DFT results

## surface reaction SiH3SiH2_ads → SiH3_ads + SiH2_ads on NiSi2(111), Si termination
optB88-vdW//rev-vdW-DF2 results
remark: the same calculation in rev-vdW-DF2 missed its lab check
ETS − EIS, with the adsorbed reactant as initial state: 0.77 eV

## surface reaction cyclo[CCCH2CCHCHCHCH](ads) → cyclo[CCCH2CCCHCHCH](ads) + H(ads) on IrAl(110) with mixed Al/Ir termination
r2SCAN+rVV10//rev-vdW-DF2 results
remark: the same calculation in rev-vdW-DF2 missed its lab check
ETS − EIS, with the adsorbed reactant as initial state: 0.88 eV